potassium manganese chloride (I4/mcm), O at the Cl position (2-fold site), 1/24 substitution by hybrid DFT (HSE06) → lattice parameter a 7.024 Å, lattice parameter c 9.983 Å, average distance from the dopant site to its 2 nearest neighbors 1.840 Å, change in average atomic volume -2.050 %
Ti3Pt (Pm-3n), Ir at the Ti position, 1/24 substitution by DFT (r2SCAN) → lattice parameter a 5.010 Å, average distance from the dopant site to its 14 nearest neighbors 2.893 Å, change in average atomic volume -0.725 %
W2Fe3P (P63/mmc), Te at the P position, 1/6 substitution by DFT-PBEsol → lattice parameter a 4.744 Å, lattice parameter c 7.348 Å, average distance from the dopant site to its 6 nearest neighbors 2.447 Å, change in average atomic volume 2.207 %
rock-salt lead selenide, Mo at the Pb position, 1/16 substitution by DFT (r2SCAN) → lattice parameter a 6.149 Å, average distance from the dopant site to its 6 nearest neighbors 2.730 Å, change in average atomic volume -1.593 %
Ca4N2BrI (R-3m), O at the Br position, 1/4 substitution by DFT (r2SCAN) → lattice parameter a 3.752 Å, lattice parameter c 41.25 Å, average distance from the dopant site to its 6 nearest neighbors 2.761 Å, change in average atomic volume -2.551 %
In2SiS (P-4m2) by hybrid DFT (HSE06) → lattice parameter a 4.371 Å, lattice parameter c 5.695 Å, crystal density 4.422 g/cc, ⟨dNN⟩ 2.582 Å, mean bond length at the Si site for 4-fold coordination 2.554 Å
TiAuAl2 (P4/mmm), Zr substituting for Ti, 8.33% Zr by DFT (r2SCAN) → lattice parameter a 4.062 Å, lattice parameter c 3.844 Å, average distance from the dopant site to its 12 nearest neighbors 2.874 Å, change in average atomic volume 0.929 %
HfSnGe2O8 (C2/m) by hybrid DFT (HSE06) → lattice parameter a 9.227 Å, b lattice parameter 6.083 Å, lattice parameter c 4.611 Å
Zr4IrGa (I422) by DFT (r2SCAN) → lattice parameter a 6.666 Å, lattice parameter c 5.414 Å, crystal density 8.652 g/cc, ⟨dNN⟩ 2.800 Å, minimum interatomic distance 2.707 Å
NbRu2NiAl2 (Amm2) by DFT (r2SCAN) → lattice parameter a 3.121 Å, b lattice parameter 4.198 Å, lattice parameter c 12.61 Å, crystal density 8.196 g/cc, ⟨dNN⟩ 2.578 Å, minimum interatomic distance 2.549 Å
Na2MgIrO4 (P2/m), N at the O position (6-fold site), 1/16 substitution by DFT (r2SCAN) → lattice parameter a 5.248 Å, b lattice parameter 3.138 Å, lattice parameter c 5.554 Å, average distance from the dopant site to its 6 nearest neighbors 2.255 Å, change in average atomic volume 0.740 %
Hg5ZnSeTe5 (P1) by DFT (r2SCAN) → lattice parameter a 4.533 Å, b lattice parameter 9.091 Å, lattice parameter c 10.21 Å
Y4Pd2Ag (R-3m) by DFT (r2SCAN) → lattice parameter a 4.973 Å, lattice parameter c 24.14 Å, crystal density 6.518 g/cc, ⟨dNN⟩ 2.988 Å, minimum interatomic distance 2.955 Å
CaPtP (P-6m2), Ag at the Pt position, Ag doping level: 25% by DFT (r2SCAN) → lattice parameter a 4.094 Å, lattice parameter c 4.184 Å, average distance from the dopant site to its 3 nearest neighbors 2.461 Å, change in average atomic volume 1.505 %
FeAl3 (P42/mnm), Ru substituting for Fe, 1 in 8 by hybrid DFT (HSE06) → lattice parameter a 6.240 Å, lattice parameter c 6.302 Å, average distance from the dopant site to its 9 nearest neighbors 2.495 Å, change in average atomic volume 1.751 %
NaTl2AlF6 (Fm-3m) by hybrid DFT (HSE06) → lattice parameter a 8.416 Å, crystal density 6.381 g/cc, ⟨dNN⟩ 2.115 Å, minimum interatomic distance 1.828 Å
Gd2O3 (Ia-3), V substituting for Gd (site 2 of 2), 1 in 16 by DFT-PBEsol → lattice parameter a 10.63 Å, average distance from the dopant site to its 6 nearest neighbors 2.115 Å, change in average atomic volume -2.381 %
LaTl5Te4 (C2/m) by DFT (r2SCAN) → lattice parameter a 20.82 Å, b lattice parameter 4.680 Å, lattice parameter c 8.204 Å, crystal density 7.231 g/cc, ⟨dNN⟩ 3.239 Å, β (conventional cell) 106.2 deg
Ag2InBSe4 (I-4), Bi at the Se position, 1/16 substitution by DFT (r2SCAN) → lattice parameter a 5.949 Å, lattice parameter c 10.81 Å, average distance from the dopant site to its nearest neighbor 2.373 Å, change in average atomic volume 1.783 %
V2Ti2O7 (C2/m), Fe at the Ti position, 1/6 substitution by DFT (r2SCAN) → lattice parameter a 6.152 Å, b lattice parameter 8.541 Å, lattice parameter c 5.099 Å, average distance from the dopant site to its 5 nearest neighbors 1.931 Å, change in average atomic volume 0.013 %
HgZnS2, (100) film, about 10 Å thick (on the ordered crystal's own axes) by DFT-PBEsol → lattice parameter a 5.618 Å, b lattice parameter 7.958 Å, ⟨dNN⟩ 2.337 Å, separation of the outermost nuclei along the surface normal 8.462 Å
Ti3AlC (R-3m), Br at the C position, 1/7 substitution by DFT (r2SCAN) → lattice parameter a 5.979 Å, lattice parameter c 7.336 Å, average distance from the dopant site to its 6 nearest neighbors 2.344 Å, change in average atomic volume 4.624 %
Cd3Zn5S5Se3 (Cm), P substituting for Se (next to 2 Cd and 2 Zn), 1 in 6 by DFT (r2SCAN) → lattice parameter a 27.22 Å, b lattice parameter 3.918 Å, lattice parameter c 6.985 Å, average distance from the dopant site to its 4 nearest neighbors 2.421 Å, change in average atomic volume -1.010 %
MgCd4Zn3S8 (P3m1), In at the Zn position (site 3 of 3), In doping level: 16.7% by DFT (r2SCAN) → lattice parameter a 4.017 Å, lattice parameter c 26.81 Å, average distance from the dopant site to its 4 nearest neighbors 2.665 Å, change in average atomic volume 2.606 %